DFT results

When MoO2Cl2 adsorbed on a full inhibitor layer of (dimethylamino)trimethylsilane (bound by SiMe3(NMe2) + H* → SiC3H9* + C2H7N; 2.7 per nm²) on amorphous WO3 surface bearing 4.1 OH groups per square nanometer, a model of the native oxide on W metal (1.46 nm² supercell) is calculated with r²SCAN+rVV10 (remark: not checked against measurements; one patch of a glass that a learned potential made), the molecular adsorption energy, E(surface + molecule) − E(surface) − E(molecule) is -0.43 eV. When an isolated pair of neutral Y and In atoms (lowest electronic state found, relative to the separate atoms) is calculated with scalar-relativistic r²SCAN (remark: not checked against measurements), the interatomic potential energy U(r) at r = 1.3 Å is 67.95 eV, the interatomic potential energy U(r) at r = 1.4 Å is 46.77 eV, the interatomic potential energy U(r) at r = 1.5 Å is 32.20 eV, the interatomic potential energy U(r) at r = 1.6 Å is 22.14 eV, the interatomic potential energy U(r) at r = 1.8 Å is 10.37 eV and the interatomic potential energy U(r) at r = 2 Å is 4.440 eV. We ran a collision-limit estimate on ωB97M(2)//PBE0-D3(BJ) on the gas-phase reaction InCl2(NiPr2) → InCl2 + NiPr2 (remark: not checked against measurements) and found that its log10 of the upper-bound first-order rate constant (s⁻¹) in the high-pressure limit at 200 °C is -7.3, its log10 of the upper-bound first-order rate constant (s⁻¹) in the high-pressure limit at 300 °C is -2.6 and its log10 of the upper-bound first-order rate constant (s⁻¹) in the high-pressure limit at 400 °C is 0.8. When the aqueous cleavage of the Si-Si bond of Si(OH)3-SiH3 (a cluster model of silicon) by water (1 further explicit water, in pure water, associative path) is calculated with r²SCAN-D4/SMD//B3LYP-D4 (remark: this method missed its lab check; the change with temperature is unreliable), the log10 of the reaction rate per bond in 1/s from the Eyring equation for pure water at 80 °C is -4.1 and the log10 of the reaction rate per bond in 1/s from the Eyring equation for pure water at 160 °C is -2.2. When Sc substituting for Al at the coincidence interface of Al3Sc(111) with O-terminated α-quartz SiO2(0001) (one antisite atom per 0.87 nm², matched at 3:4 surface cells, rotated by 30°, SiO2 strained by 1.7% and 1.7%) is calculated with RPBE (remark: not checked against measurements; an idealized interface, with no sites tried inside the SiO2; the partner has distorted; a lower structure may exist), the E_seg at the most stable segregation site, relative to a substitutional site in bulk Al3Sc (negative if bound) is -1.68 eV. We ran HSE06-D3(BJ)//r²SCAN+rVV10 on the reaction Ru(chd)(CO)3 → Ru(chd)(CO)2* + CO (Ru(chd)(CO)3 = tricarbonyl(1,3-cyclohexadiene)ruthenium) on dimerized Si(100)-(2×1) surface saturated with one H atom per dimer atom (1.18 nm² supercell) (remark: not checked against measurements) and found that its ΔE_rxn (separated reactants → adsorbed products) is 0.06 eV, its reaction energy to the fully separated products, referenced to the separated reactants is 0.24 eV and its product desorption energy is 0.18 eV. We ran r²SCAN-D4//ωB97X-D3(BJ) on the reactant complex of the gas-phase reaction MoOF4 + cyclo[NHSiH2NHSiH2] → Mo(cyclo[NSiH2NHSiH2])(OH)F4 (singlet; second reactant: a molecular model of a silazane ring of two Si; surface modeled: silicon nitride) (remark: not checked against measurements; a structure keeps a stray imaginary mode) and found that its enthalpy relative to the separated reactants at 298 K is -39.1 kJ mol⁻¹. When the aqueous species Pb(NH3)3(H2O)2²⁺ (roughly square pyramidal, singlet) is calculated with B3LYP-D4/C-PCM with no outer waters, the harmonic wavenumber of the highest-frequency mode is 3842 1/cm.